Calculated properties

Ni2AlSi [I4/mmm, tetragonal]
functional: GGA-PBE
volumetric mass density: 6.21 g/cm3
E_hull (compound itself excluded from the hull): 50 meV atom⁻¹
cohesive energy: 4.90 eV atom⁻¹
DOS at the Fermi level: 0.30 per eV per atom

Ta11W3Pt2S2 [P4mm, tetragonal]
functional: r²SCAN+rVV10
volumetric mass density: 16.42 g/cm3
E_hull (compound itself excluded from the hull): 67 meV atom⁻¹
cohesive energy: 7.94 eV atom⁻¹
DOS at the Fermi level: 0.65 per eV per atom

Fe2O3 [P-1, triclinic]
functional: r²SCAN+U
volumetric mass density: 4.84 g/cm3
E_hull (compound itself excluded from the hull): 68 meV atom⁻¹
measured: Fe2O3 (haematite (α), R-3c): density = 5.3 g/cm³

BaCuP [P63/mmc, hexagonal]
functional: r²SCAN
volumetric mass density: 5.50 g/cm3
E_hull (compound itself excluded from the hull): -62 meV atom⁻¹
cohesive energy: 3.99 eV atom⁻¹
DOS at the Fermi level: 0.11 per eV per atom